Calculations on an O atom (bonded to 1 In and 2 Ga; 3.57 Å from the defect) at interstitial H (charge -1; as a hydroxyl; nearest metals Ga at 2.5 Å, Zn at 2.6 Å, Ga at 2.6 Å, In at 2.8 Å and Ga at 3.0 Å) in amorphous InGaZnO4 (cooled at 270 K/ps) with r2SCAN meta-GGA (remark: such values missed their lab check; a learned potential made the glass; metals trap two of the electrons, and in HSE06 such forms are almost never as stable as charge +1; includes a lasting rearrangement of the glass) yield a nuclear quadrupole coupling constant C_Q of ¹⁷O of 5.88 MHz and an EFG asymmetry parameter η of 0.62.